With r2SCAN+SOC, we obtain for AuCuGa2Te2Se2 (C2) a calculated band gap of 0.00 eV.